Calculated properties

formula, symmetry, system, theory, remark, WF [eV]
LaYInGa, P4mm, "(110)-oriented surface, 7.8 Å film", DFT (LDA), -, 3.72
Mn₂AuC, R3̄m, "(112̄0)-oriented surface, 8.6 Å film", HSE03, doubtful, 4.18
BaSc2S3, P-3m1, "(11-20) surface, 7.6 Å film", r²SCAN+SOC, -, 2.22
La₂Pd₆Sn, P3̄m1, "(101̄1)-oriented surface, 11.6 Å film", mBEEF, -, 2.89
V₂Ni₃, Cmcm, "(001)-oriented surface, 6.1 Å film", DFT-PBEsol, -, 4.87
Y₂Zn₂Al, -, "(100) surface slab, about 10 Å thick (on the ordered crystal's own axes)", HSE12s, -, 2.99
Nb₄NiP, P4/mcc, "(101)-oriented surface, 7.7 Å film", DFT-HSE06, -, 4.10
RhPd2In6, P-3m1, "(10-10) surface, 7.8 Å film", DFT-r2SCAN, -, 4.19